| formula | space group | case | functional | result |
|---|---|---|---|---|
| monoclinic HfO$_{2}$ | P2$_{1}$/c, monoclinic | barium–vacancy complex (Ba$_{\mathrm{Hf}}$–V$_{\mathrm{O}}$), charge -1, spin 1/2, on the O site with 3 Hf at a mean 2.08 Å, about C1 symmetry, nucleus: O with 4 Hf at 2.14 to 2.29 Å, 2.14 Å from the atom with the most spin | DD-PBE0 on HSE06 geometries | isotropic ¹⁷O hyperfine coupling a -24.9 MHz; axial ¹⁷O hyperfine coupling b (A∥ = a + 2b) -2.25 MHz; quadrupole coupling eQVzz/h of ¹⁷O -0.89 MHz; net spin on the atom (in its Voronoi cell) 0.018 electrons |
| alpha-Al$_{2}$O$_{3}$ | R$\bar{3}$c, rhombohedral | zinc–vacancy complex (Zn$_{\mathrm{Al}}$–V$_{\mathrm{O}}$), charge +2, spin 1/2, about C1 symmetry, nucleus: O with 3 Al at 1.84 to 2.03 Å and 1 Zn at 2.01 Å, 2.55 Å from the atom with the most spin | DD-PBE0 on HSE06 geometries | isotropic ¹⁷O hyperfine coupling a -30.9 MHz; axial ¹⁷O hyperfine coupling b (A∥ = a + 2b) -30.2 MHz; net spin on the atom (in its Voronoi cell) 0.175 electrons |